Computed values

[r²SCAN] Ga4Sb2O9 [Pbam]: Ga 4s electron count per atom (filled states) = 0.5, DOS-weighted average of E − E_VBM over occupied Ga 4s states = -6.20 eV, Ga 4p electron count per atom (filled states) = 0.8, DOS-weighted average of E − E_VBM over occupied Ga 4p states = -3.93 eV, Sb 5s electron count per atom (filled states) = 1.5, DOS-weighted average of E − E_VBM over occupied Sb 5s states = -5.90 eV
[r²SCAN] Mn5SiC [Cmcm, no. 63]: mean Bader atomic volume of manganese = 10.9 Å^3, mean Bader atomic volume of silicon = 14.5 Å^3, mean Bader atomic volume of carbon = 9.4 Å^3
[HSE] BaCu2ZrS4 [I222, no. 23]: calculated direct gap Eg^dir = 2.33 eV, calculated band-gap energy (incl. SOC) = 2.11 eV
[r²SCAN] Hf3ZrN3 [I-43m] (remark: metallic, and in good metals electrons carry most of the heat): Pugh's ratio B/G = 1.94, longitudinal speed of sound = 5.62 km/s, transverse acoustic velocity = 3.10 km/s, average sound velocity = 3.46 km/s, Debye temperature TD = 433 K, theoretical minimum κL = 1.2 W/m·K
[r²SCAN] AgAsSe2 [P4mm, no. 99]: theoretical density = 6.25 g/cc
[r²SCAN] Hf5In2C3 [R-3m, no. 166]: C 2p-band center vs. EF (occupied states) = -3.50 eV
[r²SCAN] InO2H [Pnnm, no. 58]: dE_g/dP = 41.3 meV/GPa, calculated dE_g/d ln V = -7.26 eV, calculated derivative of the smallest direct gap with respect to ln V = -7.26 eV, hydrostatic bulk modulus = 176 GPa
[r²SCAN] NaYGe2O6 [C2/c]: energy above the ground-state hull = 12 meV per atom, cohesive energy = 5.43 eV/atom, theoretical density = 4.31 g/cc
[r²SCAN] VNiRhZn [P4mm]: mean ε2 over 800–2500 nm (interband only, no Drude term) = 42
[HSE] Y3RhSn3Ge2 [P-62m]: calculated bandgap = 0.00 eV
[r²SCAN] Ba4Cr2TaS9 [P321, no. 150]: mean Bader atomic volume of barium = 26.2 Å^3, mean Bader atomic volume of chromium = 9.6 Å^3, mean Bader atomic volume of tantalum = 14.3 Å^3, mean Bader atomic volume of sulfur = 27.6 Å^3
[r²SCAN] Cs2K2NaReO6 [C2/m, no. 12]: calculated Eg^dir (with SOC) = 2.45 eV